| Formula | Case | Theory | Remark | Shift of the vacuum level from the unmodified surface (against the potential deep in the slab) [eV] |
|---|---|---|---|---|
| H-terminated Ge(111) (one H per top Ge atom) with 0.8 HCl per nm² adsorbed | 1.25 nm² cell | rev-vdW-DF2//r2SCAN+rVV10 | a rebuilt layer, which a real surface needn't reach; r2SCAN+rVV10 missed its lab check on level shifts | 0.50 |
| reconstructed F/NH-containing amorphous Si3N4 with 5.2 nm⁻² of adsorbed HF | 1.16 nm² cell | r2SCAN+rVV10 | a rebuilt layer, which a real surface needn't reach; one patch of a glass that a learned potential made | -1.33 |
| initially bare Si(100), with buckled dimers (p(2×2)), after adsorbing 8.5 I per nm² | 1.18 nm² cell | HSE06//r2SCAN+rVV10 | a rebuilt layer, which a real surface needn't reach; r2SCAN+rVV10 missed its lab check on level shifts | 0.52 |
| initially bare tetragonal SrTiO3(001), TiO2-ended, after replacing 2.5 O per nm² by S | 1.21 nm² cell | rev-vdW-DF2//r2SCAN+rVV10 | a rebuilt layer, which a real surface needn't reach | -0.18 |
| AlN(0001), with three F for every four top Al atoms, after replacing 3.0 N per nm² by 3 F each | 1.00 nm² cell | RPBE//r2SCAN+rVV10 | a rebuilt layer, which a real surface needn't reach; the polar slab has an unscreened field | 0.41 |
| initially bare α-Al2O3(1-102), after replacing 8.2 O per nm² by S | 1.22 nm² cell | RPBE//r2SCAN+rVV10 | a rebuilt layer, which a real surface needn't reach | 2.12 |
| hydroxylated monoclinic ZrO2(001), with 7.5 bridging OH per nm², after replacing 5.6 OH per nm² by Cl | 1.07 nm² cell | r2SCAN+rVV10 | - | 0.96 |